First-principles data

BiSbSe3, sheet
functional: DFT-PBE
reciprocal of the direction-averaged inverse hole effective mass: 0.580 m_e